DFT results

We ran vdW-DF3-opt2 on WNb3C2N2 [#156] and found that its ΔEf is -0.77 eV/atom.
When Al4SiS4 [#9] is calculated with GGA-PBEsol, the mean atomic volume is 20.0 Å³ per atom.
When matlockite-type BiOI is calculated with HSE06+D3(BJ), the calculated smallest valence-to-conduction band gap at the same k-point is 2.515 eV and the directional harmonic mean hole mass ⟨1/mh*⟩⁻¹ is 0.617 m₀. Experiment gives BiOI (P4/nmm) a smallest direct gap of 1.94 eV (298 K, optical absorption).
When CaAuGe2 [#63] (on the lattice of SrAuGe2) is calculated with TASK, the N(E) within ~0.2 eV of EF is 0.323 states/eV per atom.
When Zn4O3S [#121] is calculated with r²SCAN, the calculated smallest valence-to-conduction band gap at the same k-point is 1.343 eV.
When LaBiAl2O6 [P-3m1] (on the lattice of LaYAl2O6) is calculated with evGW0@r²SCAN, the calculated smallest valence-to-conduction band gap at the same k-point is 4.263 eV and the median of the optical transition energies is 10.17 eV.
We ran DFT-LDA on Ag2NiPbO4 [#10] (remark: not the ground state) and found that its calculated E_gap is 0.00 eV.
We ran HSE06+D3(BJ) on AsF4 [P1] and found that its calculated smallest valence-to-conduction band gap at the same k-point is 6.934 eV.